r2SCAN run on indium phosphide [F-43m], substitutional C on the In site at the In-core 30° Shockley partial, Burgers vector 1/6⟨112⟩, line along ⟨110⟩, glide plane (111), core structure: glide set, with its core atoms paired along the line, one defect per 16.7 Å of line (remark: this method missed its lab check in Si; includes the potential of a charged line, which depends on the cell) finished: dislocation binding energy for a Fermi level 0.56 eV above the valence band maximum, positive if attractive = 1.68 eV, dislocation binding energy for a Fermi level 1.01 eV above the valence band maximum, positive if attractive = 1.50 eV
HSE06 on r2SCAN geometries run on silicon [Fd-3m], interstitial Ta at a vacancy Frank partial dislocation, Burgers vector 1/3⟨111⟩, line along ⟨110⟩, fault plane (111), core structure: 5/7 ring, with every atom fourfold, one defect per 15.4 Å of line (remark: the same calculation in r2SCAN missed its lab check) finished: segregation energy to the dislocation for charge state 0, sign chosen so that positive means attraction = 1.73 eV, segregation energy to the dislocation for charge state +1, sign chosen so that positive means attraction = 1.70 eV, segregation energy to the dislocation for charge state -1, sign chosen so that positive means attraction = 2.10 eV